Computed values

rhombohedral N4Sc5 (space group R-3m, No. 166) | r²SCAN | Sc–N nearest-neighbor distance 2.15 angstrom
monoclinic AsLa3N (space group C2/m, No. 12) | r²SCAN+rVV10 | La–N nearest-neighbor distance 2.33 angstrom | La–As nearest-neighbor distance 3.07 angstrom
tetragonal Ag3La4Rh (space group P4/mmm, No. 123) | r²SCAN | La–Rh nearest-neighbor distance 3.11 angstrom | La–Ag nearest-neighbor distance 3.27 angstrom
monoclinic BiNb2O6 (space group C2/m, No. 12) | r²SCAN | Nb–O nearest-neighbor distance 1.88 angstrom | Bi–O nearest-neighbor distance 2.37 angstrom
tetragonal Ca5Ga2Pd (space group I4/mcm, No. 140) | r²SCAN | nearest-neighbour Ga–Ga distance 2.51 angstrom | Ca–Ga nearest-neighbor distance 3.14 angstrom | Ca–Pd nearest-neighbor distance 3.27 angstrom
orthorhombic Ga2ScZn4 (space group Cmmm, No. 65) | r²SCAN | nearest-neighbour Ga–Ga distance 2.36 angstrom | Zn–Ga nearest-neighbor distance 2.50 angstrom | Sc–Ga nearest-neighbor distance 3.01 angstrom
tetragonal PdSn5 (space group I4/mcm, No. 140) | r²SCAN | Pd–Sn nearest-neighbor distance 2.85 angstrom | nearest-neighbour Sn–Sn distance 3.02 angstrom
rhombohedral BiCd2HoO6 (space group R3, No. 146) | r²SCAN | Bi–O nearest-neighbor distance 2.10 angstrom | Ho–O nearest-neighbor distance 2.20 angstrom | Cd–O nearest-neighbor distance 2.22 angstrom